Simulation summary

- InMgLiCl6 (P-31c, trigonal): r2SCAN shifted to the HSE06 gap refractive index extrapolated to infinite wavelength 1.77, ε∞ 3.13, n at 589 nm 1.80, double refraction at long wavelengths 0.018, birefringence at 589 nm 0.020, Abbe number 39
- Ba4N2ClF (R-3m, rhombohedral): r2SCAN+rVV10 shifted to the HSE06 gap refractive index extrapolated to infinite wavelength 2.18, ε∞ 4.77, n at 589 nm 2.40, double refraction at long wavelengths 0.005, birefringence at 589 nm 0.034, photon energy hν at the 1 per micron onset of direct absorption 2.14 eV
- K2Ho2PaS6 (C2/m): r2SCAN+rVV10 shifted to the HSE06 gap refractive index extrapolated to infinite wavelength 2.12, ε∞ 4.50, n at 589 nm 2.42, double refraction at long wavelengths 0.184, birefringence at 589 nm 0.502, photon energy hν at the 1 per micron onset of direct absorption 1.99 eV
- W3CrO12 (P1, triclinic): r2SCAN shifted to the HSE06 gap refractive index extrapolated to infinite wavelength 2.38, ε∞ 5.67, n at 589 nm 2.53, double refraction at long wavelengths 0.172, birefringence at 589 nm 0.207, Abbe number 11
- BiKGeS4 (P21/c, monoclinic): r2SCAN shifted to the HSE06 gap with spin–orbit coupling refractive index extrapolated to infinite wavelength 2.58, ε∞ 6.65, n at 589 nm 2.91, double refraction at long wavelengths 0.167, birefringence at 589 nm 0.266, photon energy hν at the 1 per micron onset of direct absorption 2.35 eV
- C5H8Cu2N4 (Pna21, orthorhombic): r2SCAN+rVV10 shifted to the HSE06 gap refractive index extrapolated to infinite wavelength 1.81, ε∞ 3.29, n at 589 nm 1.87, double refraction at long wavelengths 0.087, birefringence at 589 nm 0.093, Abbe number 20
- CoHgCl4 (P-42c, tetragonal): r2SCAN+U+rVV10 shifted to the HSE06 gap refractive index extrapolated to infinite wavelength 1.86, ε∞ 3.46, n at 589 nm 1.91, double refraction at long wavelengths 0.015, birefringence at 589 nm 0.018, Abbe number 21
- glaserite-type V2TmK3O8: r2SCAN shifted to the HSE06 gap refractive index extrapolated to infinite wavelength 1.83, ε∞ 3.34, n at 589 nm 1.87, double refraction at long wavelengths 0.071, birefringence at 589 nm 0.076, Abbe number 29
- Ag2UO8Se2 (P21/c, monoclinic): r2SCAN shifted to the HSE06 gap refractive index extrapolated to infinite wavelength 1.95, ε∞ 3.79, n at 589 nm 2.00, double refraction at long wavelengths 0.046, birefringence at 589 nm 0.041, Abbe number 20
- Co2Sr2O5 (C2, monoclinic): r2SCAN+U shifted to the HSE06 gap refractive index extrapolated to infinite wavelength 2.07, ε∞ 4.28, n at 589 nm 2.16, double refraction at long wavelengths 0.106, birefringence at 589 nm 0.128, Abbe number 14
- Y2OI3 (C2/m, monoclinic): r2SCAN+rVV10 shifted to the HSE06 gap refractive index extrapolated to infinite wavelength 2.34, ε∞ 5.50, n at 589 nm 2.20, double refraction at long wavelengths 0.213, birefringence at 589 nm 1.109, photon energy hν at the 1 per micron onset of direct absorption 1.41 eV
- CrLa4OS6 (Cm, monoclinic): r2SCAN shifted to the HSE06 gap refractive index extrapolated to infinite wavelength 2.45, ε∞ 5.98, n at 589 nm 2.59, double refraction at long wavelengths 0.043, birefringence at 589 nm 0.073, photon energy hν at the 1 per micron onset of direct absorption 2.17 eV
- VFeMg14O16 (P4/mmm, tetragonal): r2SCAN+U shifted to the HSE06 gap refractive index extrapolated to infinite wavelength 1.75, ε∞ 3.06, n at 589 nm 1.77, double refraction at long wavelengths 0.017, birefringence at 589 nm 0.021, Abbe number 54
- RbTl2HoBr6 (R3): r2SCAN+rVV10 shifted to the HSE06 gap refractive index extrapolated to infinite wavelength 1.88, ε∞ 3.54, n at 589 nm 1.94, double refraction at long wavelengths 0.039, birefringence at 589 nm 0.045, Abbe number 22
- Pa2BiRb3O9 (P-3m1, trigonal): r2SCAN shifted to the HSE06 gap with spin–orbit coupling refractive index extrapolated to infinite wavelength 2.10, ε∞ 4.40, n at 589 nm 2.20, double refraction at long wavelengths 0.007, birefringence at 589 nm 0.010, Abbe number 12
- PtTlLiO4 (Imma, orthorhombic): r2SCAN shifted to the HSE06 gap refractive index extrapolated to infinite wavelength 2.26, ε∞ 5.10, n at 589 nm 2.37, double refraction at long wavelengths 0.111, birefringence at 589 nm 0.119, photon energy hν at the 1 per micron onset of direct absorption 3.31 eV